## LiO2I [No. 15]
DFT-PBEsol results
remark: without LO-TO splitting
top zone-centre optical mode: 537 1/cm

## ordered Mg0.5Zn0.5Se [No. 122]
SevenNet-0 (machine-learned potential) results
remark: without LO-TO splitting
top zone-centre optical mode: 261 1/cm

## Ru4Cu3Al3 [No. 8]
PET-OMat-S (machine-learned potential) results
remark: without LO-TO splitting
top zone-centre optical mode: 348 1/cm

## ordered Sn0.5Si0.5C3 [No. 38]
DFT-r2SCAN results
remark: without LO-TO splitting
top zone-centre optical mode: 1579 1/cm